hexagonal VMnS2Se2 (P-6m2, no. 187) by r²SCAN+rVV10 (remark: not the ground state) -> density of states within about 0.2 eV of the Fermi level 0.324 states/eV per atom, spin polarisation near the Fermi level -49.26 %, largest spin moment on one atom 2.623 μB
cubic MoK2Cl6 (Fm-3m, no. 225) by SCAN -> density of states within about 0.2 eV of the Fermi level 0.549 states/eV per atom, spin polarisation near the Fermi level 100 %, largest spin moment on one atom 1.787 μB
trigonal NiCo2Si6 (P-3m1, no. 164) by GGA-PBE -> density of states within about 0.2 eV of the Fermi level 0.220 states/eV per atom
NiAs-type BiNi (P6_3/mmc, no. 194) by DFT-LDA -> density of states within about 0.2 eV of the Fermi level 0.652 states/eV per atom
Al2PI (P-6m2), on the lattice of Al2PBr by DFT-LDA -> density of states within about 0.2 eV of the Fermi level 0.339 states/eV per atom
orthorhombic Al2CuCo (Cmme, no. 67), under biaxial strain of +1.5% in the (001) plane by LDA (VWN) -> density of states within about 0.2 eV of the Fermi level 0.129 states/eV per atom
cubic FeCo (Pm-3m, no. 221), under uniaxial strain of +1% in the [111] direction by rSCAN -> density of states within about 0.2 eV of the Fermi level 0.375 states/eV per atom, mean Fermi velocity 5.558 10⁵ m/s, spin polarisation near the Fermi level -26.46 %, largest spin moment on one atom 3.046 μB, energy relative to the unstrained cell 1.124 meV/atom, uniaxial stress, positive in tension 3.272 GPa; vs experimental value: unstrained Fe0.5Co0.5 (B2, Pm-3m): ordered moment = 3 μB (for Fe, ordered alloy, approximate value, polarised neutron diffraction)
IrFe3 (Cmmm), at 4 GPa by r²SCAN -> density of states within about 0.2 eV of the Fermi level 0.536 states/eV per atom, mean Fermi velocity 4.560 10⁵ m/s, spin polarisation near the Fermi level -40.38 %, largest spin moment on one atom 2.958 μB
alpha-ZrSi by GGA-PBEsol -> density of states within about 0.2 eV of the Fermi level 0.256 states/eV per atom
tetragonal YFeAsS (P4/nmm, no. 129) by GGA-PBE -> density of states within about 0.2 eV of the Fermi level 0.570 states/eV per atom, spin polarisation near the Fermi level -52.30 %, largest spin moment on one atom 1.871 μB
Pt (Fm-3m), at 4 GPa by LAK -> density of states within about 0.2 eV of the Fermi level 1.806 states/eV per atom, mean Fermi velocity 4.101 10⁵ m/s
Co3InN (Pm-3m), -1% uniaxial strain along [111] by GGA-PBE -> density of states within about 0.2 eV of the Fermi level 0.583 states/eV per atom, spin polarisation near the Fermi level -38.96 %, largest spin moment on one atom 0.961 μB, energy relative to the unstrained cell 0.937 meV/atom, uniaxial stress, positive in tension -2.395 GPa
B19 MoIr (Pmma) by GGA-PBEsol -> density of states within about 0.2 eV of the Fermi level 0.674 states/eV per atom, mean Fermi velocity 5.732 10⁵ m/s
FeCoPtNi (Pmmm), +2% biaxial strain in the (001) plane by GGA-PBE -> density of states within about 0.2 eV of the Fermi level 0.763 states/eV per atom, mean Fermi velocity 3.513 10⁵ m/s, spin polarisation near the Fermi level -55.50 %, largest spin moment on one atom 2.929 μB, energy relative to the unstrained cell 8.931 meV/atom, mean in-plane stress, positive in tension 5.627 GPa
VWS4 (P-6m2) by PBE+D3(BJ) -> density of states within about 0.2 eV of the Fermi level 0.304 states/eV per atom, spin polarisation near the Fermi level -36.78 %, largest spin moment on one atom 0.694 μB
hexagonal TaWTe4 (P-6m2, no. 187), under biaxial strain of +3% in the (0001) plane by GGA-PBEsol -> density of states within about 0.2 eV of the Fermi level 0.508 states/eV per atom
IrCoNiSi6 (P3m1) by r²SCAN -> density of states within about 0.2 eV of the Fermi level 0.211 states/eV per atom
tetragonal CrZrN2 (P4/mmm, no. 123) by GGA-PBEsol -> density of states within about 0.2 eV of the Fermi level 0.354 states/eV per atom, mean Fermi velocity 5.783 10⁵ m/s, spin polarisation near the Fermi level 16.94 %, largest spin moment on one atom 2.674 μB
tetragonal Al5Cu3Ni2 (P4/mmm, no. 123), shear strain of +3% between the [001] and [100] directions by GGA-PBE -> density of states within about 0.2 eV of the Fermi level 0.226 states/eV per atom, energy relative to the unstrained cell 3.512 meV/atom, shear stress 3.034 GPa
Zr3Cu4Ga2 (P-62m) by TPSS -> density of states within about 0.2 eV of the Fermi level 0.540 states/eV per atom
orthorhombic WTaO4 (Cmmm, no. 65) by DFT-LDA -> density of states within about 0.2 eV of the Fermi level 0.439 states/eV per atom
K (R-3m) by PBE+D3(BJ) (remark: doubtful: the k-mesh, or the interpolation on it, may be too coarse) -> density of states within about 0.2 eV of the Fermi level 0.800 states/eV per atom, mean Fermi velocity 7.244 10⁵ m/s
LaZn2Si2 (Imm2) by GGA-PBEsol -> density of states within about 0.2 eV of the Fermi level 0.277 states/eV per atom
rhombohedral H2TaNbS6 (R3, no. 146) by PBE+D3(BJ) -> density of states within about 0.2 eV of the Fermi level 0.239 states/eV per atom